First-principles data

Within DFT-r2SCAN, Zn5Ga7 (C2/m) is found to have a reflectance (450 nm) of 85 %, a reflectance (550 nm) of 84 %, a reflectance (633 nm) of 83 % and a reflectance (650 nm) of 83 %. Within DFT-r2SCAN, BaAlGe3 (Fmm2) is found to have a reflectance (450 nm) of 58 %, a reflectance (550 nm) of 53 %, a reflectance (633 nm) of 52 % and a reflectance (650 nm) of 51 %.